DFT results

| crystal | symmetry | functional | remark | volumetric mass density [g/cm³] |
|---|---|---|---|---|
| C3 Sr2 | Fdd2 | DFT-r2SCAN | elastically unstable | 3.72 |
| Al10 Fe2 U1 | Cmcm | DFT-r2SCAN | - | 5.16 |
| F8 Sn2 V1 | C2/m | r²SCAN+U+rVV10 | - | 4.42 |
| La8 Pt1 Rh2 Ru1 | P2/m | DFT-r2SCAN | - | 6.70 |
| Cu6 Ni2 Pd1 | P-6m2 | DFT-r2SCAN | - | 9.43 |
| Au2 Ni3 Sr1 | P6/mmm | DFT-r2SCAN | - | 10.7 |
| Ba3Sr5 | Cmmm | DFT-r2SCAN | - | 2.97 |
| C1 Mn2 P1 Zr1 | Cmcm | DFT-r2SCAN | - | 6.42 |
| Ag1 Ba2 Ge3 Pt4 | P-4m2 | DFT-r2SCAN | - | 10.8 |
| Na2Co(H2P2O7)2·4H2O | P21/m | r²SCAN+U+rVV10 | - | 2.36 |
| Ag6 F12 Mg1 | R-3 | DFT-r2SCAN | - | 5.58 |
| FeRhPtZn | F-43m | DFT-r2SCAN | elastically unstable | 12.7 |
| Al5 Zn2 | C2/c | DFT-r2SCAN | - | 3.95 |
| Fe5 Ge3 | Cmcm | DFT-r2SCAN | - | 8.07 |
| B4 H16 Li1 Sc1 | Ccc2 | DFT-r2SCAN | - | 0.89 |
| Pt5 V3 | P4/mmm | DFT-r2SCAN | - | 16.3 |